{"formula": "cubic BN (F-43m) with Cd/(Cd+B) = 1.56% (1.3×10²¹ cm⁻³)", "case": "neutral dopants in a periodic supercell, undoped r2SCAN lattice parameters, without SOC", "xc": "LAK on r²SCAN geometries", "remark": "not checked against measurements; the valence band edge is ill-defined", "calculated first moment of the lowest minority-spin in-gap impurity band above the VBM [eV]": 0.41, "calculated bottom of the lowest-lying minority-spin impurity band within the bandgap, relative to the VBM [eV]": 0.23, "calculated EIB,top − E_VBM for the lowest minority-spin in-gap impurity band [eV]": 0.93, "occupation of the lowest in-gap minority-spin impurity band [%]": 98, "Cd weight of the lowest minority-spin impurity band in the band gap [%]": 25, "site-projected weight on the neighbors of Cd (lowest in-gap impurity band, minority spin) [%]": 47}